Simulation summary

Pb4STe3 (No. 160) / r2SCAN meta-GGA / volume 43 Å³ per atom